We ran r2SCAN+D3(BJ) on In6Ga2Te3Se5 (Pm) (+2% biaxial strain in the (001) plane, other dimensions held) and found that its energy difference ΔE with respect to the unstrained lattice is 6.257 meV/atom and its mean in-plane stress (negative in compression) is 1.617 GPa.

We ran PET-OMat-S (machine-learned potential) on TaTiO4 (P-421m) and found that its bulk elastic modulus is 205 GPa.